Simulation summary

We ran HSE06-D3(BJ)//r²SCAN+rVV10 on the reaction O-H* + HfCl4 → O-HfCl3* + HCl at a full inhibitor layer of butylphosphonic acid (bound by BuPO3H2 + OH* → PC4H10O3* + H2O; 3.3 per nm²), less one molecule per cell, on amorphous HfO2 with 6.7 OH per nm² (1.19 nm² cell) (remark: not checked against measurements; an unconfirmed saddle; one patch of a glass that a learned potential made) and found that its saddle-point energy relative to the isolated reactants is -1.77 eV, its activation barrier relative to the adsorbed state is 0.19 eV and its ΔE<sub>TS</sub> = E<sub>TS</sub>(with inhibitor) − E<sub>TS</sub>(without inhibitor), best site on each surface is -0.01 eV.

We ran r²SCAN+rVV10 on Ruddlesden-Popper Ca2TiO4 ((001) film at 0% biaxial strain, space group Pbca, the ideal Ruddlesden-Popper cell's axes a ≤ b) (remark: not checked against measurements) and found that its a-axis length is 3.802 Å, its b-axis length is 3.802 Å, its lattice constant c is 11.888 Å, its V/f.u. is 85.92 Å³ and its average M–X–M angle between connected octahedra is 157.7 °.

When the reaction O-[C5H13O2Si]* + MoCl5 → O-MoCl4* + [C5H13O2Si]Cl* at a full inhibitor layer of trimethoxy(propyl)silane (bound by Si(nPr)(OMe)3 + H* → SiC5H13O2* + CH4O; 2.0 per nm²), less one molecule per cell, on amorphous TiO<sub>2</sub> with 4.1 OH/nm² (1.46 nm² cell, gas at 10 Pa) is calculated with transition-state theory on r²SCAN+rVV10 (remark: not checked against measurements; from a constrained structure, not a true saddle; one patch of a glass that a learned potential made; the true top may be higher; with estimated vibrations), the log10 of the attempt frequency for reaction from the adsorbed state in s⁻¹ at 400 °C is 13.2 and the log10 of the first-order rate constant for reaction of the adsorbed species, in s⁻¹, at 400 °C is 3.4.

We ran RPBE//rev-vdW-DF2 on cyclic C(CH<sub>3</sub>)CH<sub>2</sub>CH<sub>2</sub>CH<sub>2</sub>CH adsorbed on the Pt(111) surface (remark: the same calculation in rev-vdW-DF2 missed its lab check) and found that its energy of adsorption (negative = exothermic) is -0.01 eV and its E<sub>f</sub> (vs. CH<sub>4</sub>(g), H<sub>2</sub>(g)) is 5.96 eV.

When layered hexagonal (held flat) Al0.75Sc0.25N with Ga on 8.33% of the cation sites (clamped to the wurtzite phase's (0001) plane at -1% biaxial strain, one quasi-random Al32Sc12Ga4N48 cell) is calculated with r²SCAN+rVV10 (remark: not checked against measurements), the energy referenced to the wurtzite film is 381.5 meV per formula unit.

We ran ωB97M-V/SMD//B3LYP-D4 with 12 explicit outer waters plus a DLPNO-CCSD(T) correction found without them on the formation of [ZrCl<sub>3</sub>(OH)(H<sub>2</sub>O)<sub>2</sub>] and H<sub>2</sub>O from [ZrCl<sub>2</sub>(OH)<sub>2</sub>(H<sub>2</sub>O)<sub>2</sub>], Cl⁻ and H⁺ in aqueous solution (remark: not checked against measurements, and ωB97M-V/SMD's mean absolute error on binding constants is 1.8 log units) and found that its log10(K<sub>eq</sub>) at T = 25 °C is 2.0.

When the band of the Ge-H stretch of GeH2 bonded to two Si (the higher in wavenumber of 2 such; one mode per cell) at the reacting site before the step H* + H* → H2(g) (with one atom from each of two neighbouring top atoms that aren't dimerised (SiH-H and GeH-H); each site atom also has an outer H) on H-covered Si(001)-2×1 (2.4 nm² cell) is calculated with PBEsol (remark: not checked against measurements), the integrated IR absorption intensity per cell, polarised along the surface normal is 9.3 km/mol.

When SiH2I2 adsorbed on Si-terminated ZrSi2(021) (axes c < a < b) is calculated with r²SCAN+rVV10//rev-vdW-DF2 (remark: the same calculation in rev-vdW-DF2 missed its lab check; some starts fell apart, so it may be short-lived), the energy of adsorption (negative = exothermic) is -0.65 eV and the formation energy taking HI(g), SiH<sub>4</sub>(g) and H<sub>2</sub>(g) as reference states is -2.05 eV.